With HSE06 + SOC, we obtain for Ge2TeS in P2_1/m a undoped Seebeck coefficient with scattering by density of states (600 K) of 251 μV/K and a undoped Seebeck coefficient with scattering by density of states (900 K) of 116 μV/K.

Calculations on BaTe3 in P-42_1m with HSE06 + SOC yield a undoped Seebeck coefficient with scattering by density of states (900 K) of -691 μV/K.